Simulation summary

DFT-PBEsol run on La2Y2PtCu3 (space group Pmm2), Pmm2 order with 75% unlike pairs finished: volume = 23 Å³ per atom
PET-OMAD-S (machine-learned potential) run on ZrV2N (space group Cmmm) finished: lowest optical phonon frequency at Γ (imaginary shown as negative) = 189.3 1/cm
WC run on ScNi2Si3 (space group I4/mmm), +3% uniaxial strain along [100] finished: density of states within about 0.4 eV of the Fermi energy = 0.494 states/eV per atom
MACE-MPA-0 (machine-learned potential) run on BaMgAg2As2O8 (space group P-3) finished: volume = 14 Å³ per atom
DFT-r2SCAN run on CsGeS3 (space group P-1) (remark: doubtful) finished: effective mass of electrons = 0.85 m_e
TASK run on CrRu2MoN4 (space group P-3m1) finished: density of states within about 0.2 eV of the Fermi energy = 0.926 states/eV per atom
evGW0@r2SCAN run on C7H5P (space group Pc) finished: calculated smallest direct gap = 5.832 eV
DFT-PBEsol run on MnFe4Co4Ni (space group P4mm) finished: E_f = 0.0 eV atom⁻¹
DFT (LDA) run on AlCo3 (space group Pm-3m) finished: magnetization M = 0.9 Bohr magnetons per atom
HSE06+D3 run on CuNCO (space group P21/m), -1.5% biaxial strain in the (001) plane finished: lattice parameter along the a axis = 3.461 angstrom, b lattice parameter = 5.600 angstrom, lattice parameter c = 5.929 angstrom, theoretical density = 3.055 g/cm³, average nearest-neighbor distance ⟨d_NN⟩ = 1.356 angstrom, shortest bond length from O to its first coordination sphere = 1.179 angstrom
DFT-HSE06 run on MgCdGe2As4 (space group P1) (remark: doubtful: it includes the strain energy of another functional's geometry) finished: E_f = -0.3 eV atom⁻¹
DFT-PBEsol run on Ta2NbS4 (space group Pm) finished: volume = 19 Å³ per atom
DFT-r2SCAN run on PdAgGa2 (space group P4/mmm), on the lattice of PdCuGa2 finished: density of states within about 0.2 eV of the Fermi energy = 0.241 states/eV per atom, average electron speed at the Fermi level = 10.35 10⁵ m/s
rev-vdW-DF2 run on TiAl8 (space group I4/mmm) finished: volume = 16 Å³ per atom
PET-MAD-S 1.6 (machine-learned potential) run on Hf2Zr2Pt3Au (space group Amm2) finished: volume = 19 Å³ per atom
DFT-PBEsol run on TaTi3C2Ge2 (space group Pmm2), -1.6% uniaxial strain along [001] finished: reflectance R at λ = 589 nm = 50.19 %, 589 nm refractive index = 3.812, 589 nm extinction coefficient = 2.730, 193 nm refractive index = 1.611, 193 nm extinction coefficient = 2.552